Simulation summary

formula & symmetry & case & theory & energy relative to the unstrained cell [meV/atom] & mean in-plane stress, positive in tension [GPa] \\
\hline
Cd$_2$ZnS$_2$Se & P3m1, #156 & +1.5% biaxial strain in the (0001) plane & Stillinger-Weber (force field) & 4.735 & 2.069 \\
Ba$_2$ZnBi$_2$ & Ibam, #72 & -1.5% biaxial strain in the (010) plane & PBEsol+D3(BJ) & 4.920 & -1.554 \\
InTaO$_4$ & Cmmm, #65 & +2% biaxial strain in the (100) plane & PBE & 11.37 & 7.144 \\
HfTiO$_4$ & I$\bar{4}$m2, #119 & +2% biaxial strain in the (001) plane & PBE+U & 8.789 & 5.360 \\